First-principles data

Within r²SCAN+rVV10//rev-vdW-DF2, the reaction Pt(MeCp)(CH3)3(g) + SiH2I2(g) → PtSi(s) + cyclo[C(CH2)CHCHCHCH](g) + 3/2 C2H4(g) + 2 H2(g) + 2 HI(g) (remark: this method missed its lab check, putting depositions too far uphill) is found to have a ΔE_rxn (electronic) of 1.82 eV, a free energy change of the reaction at 200 °C, 1 bar of each gas of -1.43 eV, a free energy change of the reaction at 300 °C, 1 bar of each gas of -1.99 eV and a free energy change of the reaction at 400 °C, 1 bar of each gas of -2.55 eV. Within DFT (r2SCAN), interstitial O in amorphous In-Zn oxide (In:Zn = 1:5) (at a site where it rests at charge 0 as a peroxide ion, with O bonded to Zn at 1.99 Å, Zn at 2.01 Å, Zn at 2.30 Å, and O bonded to Zn at 1.96 Å, Zn at 2.05 Å, Fermi level at the conduction band minimum, against ½O2) (remark: a learned potential made the glass; not checked against measurements, and a related check on crystals missed; one site in one model; in a larger cell the conduction band may take its electrons) is found to have an energy of formation for charge state -2 of 0.28 eV. one Cr atom on suspended single-layer 1H-WSe2 with a vacancy cluster of one W plus its six nearest-neighbour Se atoms (as adsorbed) was studied in r²SCAN+rVV10 (remark: this method missed its lab check), where its d⊥ from the sheet mid-plane equals 0.00 Å. Within hybrid DFT (HSE06), germanium hopping between interstitial positions in 4H-SiC (space group P6_3mc) (path: the lowest for long-range travel within one plane, charge +2) (remark: not checked against measurements) is found to have a barrier height for migration of 2.19 eV.